Simulation summary

- nickel indium oxide (Ni₂In₂O₇) (No. 227), (110) surface plane, ISPIN = 1: r²SCAN surface formation energy 1.6 J/m²
- AcBr₃ (actinium bromide) (No. 176), (123̄0) surface plane: r2SCAN+rVV10 surface formation energy 0.3 J/m²
- barium thorium sulfide (BaThS₂) (No. 166), (0001) surface plane: r²SCAN surface formation energy 0.8 J/m²
- KTi₂Ta₄Bi₂ intermetallic (No. 139), (001) surface plane: r²SCAN surface formation energy 0.2 J/m²
- CoGeLuO₅(121) (No. 55), ISPIN = 1: r²SCAN surface formation energy 1.8 J/m²
- sodium magnesium chloride (Na₂MgCl₄) (No. 227), (111) surface plane: r2SCAN+rVV10 surface formation energy 0.5 J/m²
- orthorhombic lanthanum rhodate(001): r²SCAN surface formation energy 1.5 J/m²
- double perovskite Ba2MgWO6 (Fm-3m), (100) surface: r²SCAN surface formation energy 1.3 J/m²
- lanthanum gallium carbide (La₃GaC) (No. 62), (010) surface plane: GGA-PBEsol surface formation energy 0.8 J/m²
- wolframite-type gallium tantalate(111): r²SCAN surface formation energy 1.0 J/m²
- cesium tin bromide (CsSn₂Br₅) (No. 140), (001) surface plane: r2SCAN+rVV10 surface formation energy 0.3 J/m²
- iron ruthenium iridium germanide (FeRuIrGe) (No. 11), (012) surface plane: r²SCAN surface formation energy 1.7 J/m²